According to r2SCAN+rVV10, CsBaZnBr5 [C2/c] has a mh* along c of 3.5 m_e, an effective hole mass mh along the reciprocal axis a* of 7.1 m_e and a hole mass along the b-axis of 14 m_e.
At the r2SCAN meta-GGA level, Ta2MgO6 [P42/mnm] shows a hole eff. mass (ab plane) of 1.8 m_e and a mh* along c of 2.5 m_e.
At the r2SCAN meta-GGA level, CdCoKH6 [P312] shows a hole eff. mass (ab plane) of 21 m_e.
At the r2SCAN+rVV10 level, C18H20Br2N4O6 [P-1] shows an effective hole mass along a direction 8 degrees from the crystallographic b axis of 6.4 m_e and a hole effective mass at 6° from the a axis of 12 m_e.
According to r2SCAN meta-GGA, Pt2AgS3 [P-3m1] has a hole eff. mass (ab plane) of 0.69 m_e and a mh* along c of 1.0 m_e.
At the r2SCAN+rVV10 level, KCs2HTe [P4/mmm] shows a hole eff. mass (ab plane) of 1.6 m_e and a mh* along c of 0.42 m_e.
At the r2SCAN+rVV10 level, TaSr3As3O [Pnma] shows a mh* along c of 0.72 m_e, a hole effective mass along [100] of 0.82 m_e and a hole mass along the b-axis of 3.8 m_e.
At the r2SCAN meta-GGA level, Al4ZnO7 [C2/c] shows a mh* (27° from c*) of 7.5 m_e, a hole mass along the b-axis of 11 m_e and an effective hole mass 8° away from the [10−1] direction of 29 m_e.
According to r2SCAN+U+rVV10, Ni2CdCl6 [P-31m] has a hole eff. mass (ab plane) of 2.5 m_e.
According to r2SCAN meta-GGA, TiBa2O4 [I4/mmm] has a hole eff. mass (ab plane) of 1.9 m_e and a mh* along c of 1.0 m_e.
According to r2SCAN meta-GGA, NpSc2Li3S6 [C2/m] has a hole mass along the b-axis of 3.2 m_e, a hole eff. mass (5° from bc-plane normal) of 5.0 m_e and a hole eff. mass (5° from c) of 17 m_e.
According to r2SCAN+U, Zn2NiIrO6 [P21/c] has a hole mass along the b-axis of 2.7 m_e, a hole effective mass at 17° from the a axis of 4.5 m_e and a mh* (17° from c*) of 7.6 m_e.
According to r2SCAN+rVV10, Ba3Na3SbAs2 [P-62m] has a hole eff. mass (ab plane) of 0.90 m_e and a mh* along c of 0.20 m_e.
At the r2SCAN+rVV10 level, C16H16N6 [P21/c] shows a hole mass along the b-axis of 1.4 m_e.
At the r2SCAN+rVV10 level, anti-Ruddlesden–Popper Bi2Ca4O shows a hole eff. mass (ab plane) of 0.30 m_e and a mh* along c of 0.63 m_e.
At the r2SCAN meta-GGA level, CuYCaS3 [Pnma] shows a hole mass along the b-axis of 0.66 m_e, a hole effective mass along [100] of 1.8 m_e and a mh* along c of 4.6 m_e.
According to r2SCAN+U, PaCo2O4 [Imma] has a hole mass along the b-axis of 3.1 m_e, a hole effective mass along [100] of 5.7 m_e and a mh* along c of 7.7 m_e.
According to r2SCAN+rVV10, CeCs4O4 [C2/m] has a mh* (13° from c*) of 1.2 m_e, a hole mass along the b-axis of 15 m_e and a hole effective mass at 13° from the a axis of 28 m_e.
According to r2SCAN meta-GGA, Pd2RbO3 [R-3m] has a hole eff. mass (ab plane) of 1.6 m_e.
At the r2SCAN+rVV10 level, AcIn2CsBr6 [R3] shows a hole eff. mass (ab plane) of 2.1 m_e and a mh* along c of 18 m_e.
At the r2SCAN+rVV10 level, HgCs3Br5 [Pnma] shows a mh* along c of 3.8 m_e, a hole effective mass along [100] of 11 m_e and a hole mass along the b-axis of 16 m_e.
According to r2SCAN+rVV10, C13H10FNO [P21] has a hole mass along the b-axis of 1.1 m_e, a hole eff. mass (3° from bc-plane normal) of 9.6 m_e and a hole eff. mass (3° from c) of 34 m_e.
According to r2SCAN+rVV10, CsRb4KSb2 [P-6m2] has a hole eff. mass (ab plane) of 2.7 m_e and a mh* along c of 2.8 m_e.
At the r2SCAN meta-GGA level, GaPb4Sb3O13 [R3m] shows a hole eff. mass (ab plane) of 2.8 m_e and a mh* along c of 7.3 m_e.
According to r2SCAN+rVV10, CeBaRb2S4 [Imma] has a hole mass along the b-axis of 1.1 m_e, a mh* along c of 1.2 m_e and a hole effective mass along [100] of 1.3 m_e.
According to r2SCAN meta-GGA, SrCs2As2O7 [C2/c] has a hole mass along the b-axis of 7.6 m_e, a hole effective mass at 3° from the a axis of 8.4 m_e and a mh* (3° from c*) of 31 m_e.
According to r2SCAN+rVV10, TcTlKCl6 [P-31c] has a hole eff. mass (ab plane) of 3.3 m_e and a mh* along c of 2.7 m_e.
At the r2SCAN+U+rVV10 level, MoPbLi2Cl8 [P-1] shows a mh* along c of 0.86 m_e, a hole eff. mass (18° from bc-plane normal) of 4.6 m_e and an effective hole mass 26° away from the [110] direction of 6.8 m_e.
According to r2SCAN+rVV10, C6H4F8N2P4 [P-1] has an effective hole mass 3° away from the [1−10] direction of 2.5 m_e and an effective hole mass 9° away from the [11−1] direction of 23 m_e.
According to r2SCAN+rVV10, C12H14N2O2S [P21] has a hole effective mass along [100] of 4.8 m_e and a hole mass along the b-axis of 37 m_e.
At the r2SCAN meta-GGA level, InCa3N3 [P63/m] shows a hole eff. mass (ab plane) of 3.5 m_e and a mh* along c of 0.66 m_e.
At the r2SCAN meta-GGA level, ZnCaOSe [P63mc] shows a hole eff. mass (ab plane) of 0.61 m_e and a mh* along c of 3.5 m_e.